1. zinc-blende SiGe (space group F-43m), P substituting for Ge, 1 in 16: r²SCAN calculated largest energy gap near the Fermi level 0.784 eV, calculated E<sub>LUMO</sub> − E<sub>HOMO</sub> 0.000 eV [experiment: Si0.5Ge0.5 (alloy, amorphous): optical gap = 1.43 eV (film, hydrogenated a-Si,Ge:H, about 50 at.% Ge, magnetron sputtered, Tauc plot)]